DFT results

| Crystal | Theory | ΔE vs. initial structure [eV] |
|---|---|---|
| Si: silicon with 1 As added and 2 Si removed, structure e92255 | PBEsol | -0.11 |